Calculated properties

Q: What does r²SCAN+U give for YCu3V4O12 (C2/m)?
A: The plasma frequency is 1.43 eV, the rms Fermi velocity is 2.49 ×10⁵ m/s, the resistivity times mean free path is 63.3 ×10⁻¹⁶ Ω m², the lowest plasma frequency is 0.62 eV, the highest plasma frequency is 2.16 eV and the resistivity times mean free path along best axis is 28.5 ×10⁻¹⁶ Ω m².

Task: estimate the r²SCAN result for Mg2AgIn (Pmm2).
Answer: nearest neighbours (Mg–Ag) 2.98 Å and nearest neighbours (Mg–In) 2.99 Å